Computed values

Within transition-state theory on r²SCAN+rVV10, the reaction C2H5S2* → C2H5S* + S* at a full inhibitor layer of 1,2-ethanedithiol (bound by ethanedithiol → C2H5S2* + ½ H2; 6.1 per nm²) on bare (111) face of copper (1.48 nm² cell) (remark: this method missed its lab check on layers' densities and losses; a surface atom is also pulled from its site; with estimated vibrations) is found to have a logarithmic forward prefactor log10(νf/s⁻¹) at 250 °C of 13.3 and a lg(k_forward/s⁻¹) at 250 °C of 1.4.

Within r²SCAN+rVV10, the reaction Hf(NMe2)4 → Hf(NMe2)3* + NMe2* (Hf(NMe2)4 = tetrakis(dimethylamido)hafnium) at a full inhibitor layer of aniline (bound by aniline + OH* → C6H6N* + H2O; 4.6 per nm²) on m-HfO2(-111) with surface hydroxyls present as bridging OH (2.3 nm⁻²) and terminal OH (2.3 nm⁻²) (1.31 nm² cell) (remark: not checked against measurements; from a constrained structure, not a true saddle; the inhibitors move aside, over an unknown barrier) is found to have a transition-state energy referenced to the reactants at infinite separation of 11.38 eV, an activation barrier from the adsorbed state of 12.03 eV and a change in transition-state energy due to the inhibitor (inhibited − uninhibited, most favorable site on each) of 13.67 eV.

Within r²SCAN+rVV10, tricarbonyl(trimethylenemethane)ruthenium adsorbed on a full inhibitor layer of diethyl sulfide (bound by Et2S → C2H5S* + C2H5*; 2.5 per nm²), less one molecule per cell, on bare Ru(0001) (1.57 nm² cell) (remark: not checked against measurements; the inhibitors move aside, over an unknown barrier) is found to have an adsorption energy for molecular (undissociated) adsorption, negative if favorable of -3.70 eV.

Within transition-state theory on ωB97M-V//r²SCAN+rVV10, the reaction O-H* + Ru(EtCp)2 → O-Ru(EtCp)* + EtCpH (Ru(EtCp)2 = bis(ethylcyclopentadienyl)ruthenium) at a full inhibitor layer of acetic acid (bound by AcOH + OH* → C2H3O2* + H2O; 3.4 per nm²), less one molecule per cell, on amorphous SiO2 with 4.1 OH per nm² (1.45 nm² cell, gas at 10 Pa) (remark: not checked against measurements; one patch of a glass that a learned potential made; the slab has a lower form; with estimated vibrations) is found to have a common logarithm of k_des in s⁻¹ for the volatile product at 250 °C of 9.6.

Within optB88-vdW//r²SCAN+rVV10, the reaction Mo(cht)(CO)3 → Mo(cht)(CO)2* + CO* (and then CO leaves to the gas; Mo(cht)(CO)3 = tricarbonyl(cycloheptatriene)molybdenum) at a full inhibitor layer of ethanol (bound by EtOH → C2H5O* + ½ H2; 6.7 per nm²) on clean TiN (100) facet (1.78 nm² cell) (remark: not checked against measurements; a higher saddle may lie on the way; from a constrained structure, not a true saddle; its electronic state is in doubt) is found to have an activation barrier from the adsorbed state of 2.38 eV.

Within transition-state theory on r²SCAN+rVV10, the reaction Hf(MeCp)2Me2 → Hf(MeCp)Me2* + MeCp* (Hf(MeCp)2Me2 = dimethylbis(methylcyclopentadienyl)hafnium) at a full inhibitor layer of acetic acid (bound by AcOH → C2H3O2* + ½ H2; 7.4 per nm²) on bare (110) face of tungsten (1.48 nm² cell, gas at 10 Pa) (remark: not checked against measurements; a surface atom is drawn up, over an unknown barrier; from a constrained structure, not a true saddle; the inhibitors move aside, over an unknown barrier; with estimated vibrations) is found to have a log10(A / s⁻¹) for the reaction from the adsorbed state at 250 °C of 11.3 and a decadic logarithm of the rate coefficient in s⁻¹ for reaction out of the adsorbed state at 250 °C of -80.1.